{"formula": "Mn5Fe3", "sg": "Cmmm", "case": "neutral N_i defect, 32-atom cell, Mn-rich", "xc": "r²SCAN+rVV10", "remark": "doubtful: it includes the strain energy of another functional's geometry", "E_form [eV]": -1.18}
{"formula": "BaIn2Ir4Sn4", "sg": "I-42m", "case": "As_Sn defect, 1 in 12", "xc": "HSE", "remark": "doubtful: it includes the strain energy of another functional's geometry", "substitution energy [eV]": 0.02}